Simulation summary

- α-cristobalite SiO2(101) with 4.9 single silanols per nm², reaction Sn-O-H* + Hf(NMe2)4 → Sn-O-Hf(NMe2)3* + HNMe2 (next cycle's ligand exchange; following O-H* + SnCl4 → O-SnCl3* + HCl and then O-SnCl3* + H2O → O-SnCl2(OH)* + HCl and then O-SnCl2(OH)* + H2O → O-SnCl(OH)2* + HCl and then O-SnCl(OH)2* + H2O → O-Sn(OH)3* + HCl; the grafted Sn is bonded to one O and one OH of the surface), 1.63 nm² cell: r2SCAN+rVV10 (remark: other bonds change too) TS distance between the H and N atoms that become bonded 1.46 Å, TS distance between the Hf and O atoms that become bonded 2.34 Å, TS bond length of the O–H bond that is cleaved 1.12 Å, TS bond length of the Hf–N bond that is cleaved 2.16 Å, lower bound on the TS imaginary frequency 510 cm-1
- NH<sub>2</sub>/NH-terminated amorphous Si<sub>3</sub>N<sub>4</sub> (4.3 NH<sub>2</sub>/nm², 4.3 NH/nm²), reaction Si(nBu)(OH)3 → C4H11O3Si* + H* (by O-H scission, opening one of the surface's Si-N bonds; Si(nBu)(OH)3 = butyltrihydroxysilane), A = 1.16 nm² per cell: r2SCAN+rVV10 (remark: crowded by its periodic images; one patch of a glass that a learned potential made; the slab has a lower form) H–N separation at the saddle point for the bond that forms 1.02 Å, O–Si separation at the saddle point for the bond that forms 2.43 Å, d<sub>TS</sub>(O–H) of the bond cleaved in the reaction 2.13 Å, d<sub>TS</sub>(N–Si) of the bond cleaved in the reaction 1.90 Å, lower limit of the transition-state imaginary frequency 131 cm-1, zero-point correction to the TS energy referenced to the separated reactants 0.10 eV
- bare (100) face of TiN, reaction ZnEt2 → C4H9Zn* + H* (by C-H scission, with the H going to the surface's N; ZnEt2 = diethylzinc), A = 1.16 nm² per cell: r2SCAN+rVV10 H–N separation at the saddle point for the bond that forms 1.16 Å, d<sub>TS</sub>(C–H) of the bond cleaved in the reaction 1.60 Å, lower limit of the transition-state imaginary frequency 394 cm-1
- amorphous InGaZnO<sub>4</sub> with 6.9 OH groups per square nanometer, reaction O-Ta(NtBu)(NEt2)2* + H2O → O-Ta(NtBu)(NEt2)(OH)* + HNEt2 (co-reactant's ligand exchange; following O-H* + Ta(NtBu)(NEt2)3 → O-Ta(NtBu)(NEt2)2* + HNEt2; the grafted Ta is bonded to two O of the surface), A = 1.16 nm² per surface cell: r2SCAN+rVV10 (remark: one patch of a glass that a learned potential made; the reference surface relaxed to a lower form) TS distance between the H and N atoms that become bonded 1.37 Å, TS distance between the Ta and O atoms that become bonded 2.33 Å, TS bond length of the O–H bond that is cleaved 1.17 Å, TS bond length of the Ta–N bond that is cleaved 2.18 Å, lower bound on the TS imaginary frequency 842 cm-1